DFT results

triclinic aluminum indium tungsten oxide AlIn5WO12 (P1, triclinic) | DFT-PBEsol | energy of mixing from Al6WO12 and In6WO12 in the R-3 structure: 16.92 meV/atom